- NaBaTiBiO6 (F-43m, No. 216), biaxially strained by +1% in the (001) plane: SCAN+rVV10 elastic strain energy 2.519 meV/atom, mean in-plane stress (negative in compression) 3.373 GPa
- TlVN2 (Fd-3m): HSE06 hybrid DFT bulk modulus B 124 GPa
- MgGa2O4 (Pnma, No. 62), strained +3.38% in shear between [100] and [010]: M05 computed Eg (direct) 5.827 eV
- zinc-blende SiGe (F-43m), -1% uniaxial strain along [001]: GFN1-xTB (tight binding) elastic strain energy 0.558 meV/atom, uniaxial stress (tension positive) -0.757 GPa
- LaInGa (P63/mmc, No. 194), with the lattice vectors of LaHgGa: MVS computed band gap Eg 0.00 eV
- cubic CsFeO2: DFT (PBEsol) (remark: not the ground state; doubtful) ΔHf -1.32 eV per atom
- Sn7SSe5Te (R3m), on the lattice of Ge7SSe5Te: r2SCAN meta-GGA density of states within about 0.4 eV of the Fermi energy 0.167 states/eV per atom
- FeNi4In5 (P4/mmm, No. 123): DFT (PBEsol) ΔHf -0.05 eV per atom
- Pb2TiTaO6 (P4/mmm, No. 123): vdW-DF-C09 net magnetization 0.06 μB/atom
- V5Ni (P63/mmc), +5.4% shear strain between [1-100] and [0001]: r2SCAN meta-GGA computed band gap Eg 0.00 eV
- VPt3 (I4/mmm, No. 139), with the lattice vectors of VAg3: DFT (PBEsol) mean nearest-neighbour distance 2.843 Å, average Pt-site bond length (12 nearest neighbors) 2.844 Å
- SnGeSi8 (Imm2, No. 44), -1% [001] uniaxial strain: HSE06 hybrid DFT cell parameter a 3.940 Å, unit cell dimension b 3.940 Å, lattice parameter c 27.64 Å, ρ_calc 3.220 g/cm^3, mean nearest-neighbour distance 2.386 Å, distance from germanium to the closest atom in its first coordination shell 2.403 Å